Calculated properties

[DFT (PBEsol)] Ti2C [R-3m], F substituting for C, 1 in 12 (remark: doubtful: it relaxed to a cell whose proportions differ from the given one's by over 8%): substitutional energy = -1.08 eV
[HSE06 hybrid DFT] Ga₂AlN₃ [P31m, No. 157], Sn_Ga defect (site 1 of 2), 1 in 12 (remark: doubtful: it includes the strain energy of another functional's geometry): substitutional energy = 3.99 eV
[r2SCAN meta-GGA] A15 Mo3Sn [Pm-3n], Be substituting for Sn, 1 in 8: substitutional energy = -0.35 eV
[r²SCAN+rVV10] Pb2As3O6Br [P21/m], Sn substituting for As (site 1 of 3), 1 in 12: substitutional energy = 0.58 eV
[SOGGA] InGaPSb [P4̄m2, No. 115], Si_Sb defect (next to 4 Ga), 1 in 8: substitutional energy = 0.51 eV
[MACE-MPA-0 (machine-learned potential)] beta-MoSi₂, Ir_Si defect, 1 in 18: substitutional energy = 0.92 eV
[HSE06 hybrid DFT] hexagonal WSi2 [P6222], P substituting for Si, 1 in 18 (remark: doubtful: it includes the strain energy of another functional's geometry): substitutional energy = 1.42 eV
[r²SCAN+D3(BJ)-ATM] FrLiHgSe2 [I-4m2], Bi substituting for Se, 1 in 10: substitutional energy = 2.22 eV
[PET-MAD-S 1.6 (machine-learned potential)] LaRuPdSi₂ [I4̄m2, No. 119], Ba_La defect, 1 in 9: substitutional energy = 1.53 eV
[HSE06 hybrid DFT] Ti5S4 [I4/m], N substituting for S, 1 in 12: substitutional energy = 1.10 eV
[TM] ZnTe [Pmmn, No. 59], In_Zn defect (site 1 of 2), 1 in 12 (remark: doubtful: it includes the strain energy of another functional's geometry): substitutional energy = 1.00 eV
[r2SCAN meta-GGA] antiferrodistortive SrTiO₃, vanadium-on-Sr substitution, 1 in 8: substitutional energy = 5.20 eV